Simulation summary

The band of the antisymmetric Si-O stretch of O bonded to two Si (one mode per cell) at the reacting site before the step O-SiMe3* + AlMe3 → O-AlMe2* + SiMe4 (earlier: SiMe3(NMe2) binds at O-H and loses NMe2 as HNMe2) on hydroxylated (101) face of α-cristobalite SiO<sub>2</sub> with 4.9 OH nm⁻² present as single silanols (lateral cell size 1.6 nm²) was studied in r²SCAN+rVV10 (remark: not checked against measurements), where its infrared intensity I<sub>⊥</sub> (per cell, field perpendicular to the surface plane) equals 350 km/mol.

Within DFT (PBEsol), the band of the rock of CH3 bonded to C (mixed with the rock of CH2 bonded to two C; rock of CH2 bonded to C and Si; one mode per cell) at the reacting site after the step Si-H* + Si(nPr)(OMe)3 → Si-Si(nPr)(OMe)2* + MeOH on H-terminated Si(100)-(2×1) (one H per dimer atom) (lateral cell size 1.2 nm²) (remark: not checked against measurements; the product may have lower forms) is found to have an infrared intensity I<sub>⊥</sub> (per cell, field perpendicular to the surface plane) of 8.2 km/mol.

Within DFT (PBEsol), the band of the rock of NH2 bonded to Si (the lower in wavenumber of 2 such; one mode per cell) at the reacting site after the step N-MoF5* + NH3 → N-MoF4(NH2)* + HF (earlier: MoF6 binds at N-H and loses F as HF; one surface proton had also moved) on β-Si<sub>3</sub>N<sub>4</sub>(0001) (NH<sub>2</sub>: 6.0 nm⁻², NH: 6.0 nm⁻²) (lateral cell size 1.5 nm²) (remark: not checked against measurements; the product may have lower forms) is found to have an infrared intensity I<sub>⊥</sub> (per cell, field perpendicular to the surface plane) of 0.7 km/mol.

The band of the antisymmetric Ru-N stretch of NH2 bonded to two Ru (one mode per cell) at the reacting site before the step NH2* → NH* + H* (earlier: NH2 is adsorbed alone) on bare Ru(0001) (1.0 nm² cell) was studied in rev-vdW-DF2 (remark: not checked against measurements), where its infrared intensity I<sub>⊥</sub> (per cell, field perpendicular to the surface plane) equals 0.0 km/mol.